Computed values

CS₂ in #136
functional: MS2
conduction-band effective mass: 1.72 m0

AgKO₂ in #47, -2% biaxial strain parallel to (001)
functional: AM05
conduction-band effective mass: 0.71 m0

AlIn₂N₃ in #156, +1.5% [0001] uniaxial strain, lateral dimensions fixed
functional: LAK
conduction-band effective mass: 0.13 m0

C16H8F6O6S2 in P-1, at 1 GPa
functional: rVV10
remark: doubtful
conduction-band effective mass: 2.53 m0

C₂S₅SeTl₄ in #5
functional: r²SCAN
remark: doubtful
conduction-band effective mass: 1.87 m0

HfTiS4 in P-3m1
functional: TASK
conduction-band effective mass: 1.12 m0

MgLu2O4 in Cmce
functional: PBEsol
conduction-band effective mass: 0.35 m0

AgGaP₂Se₆ in #163, under biaxial strain of +1% in the (0001) plane, other dimensions fixed
functional: r²SCAN+D3(BJ)
conduction-band effective mass: 0.22 m0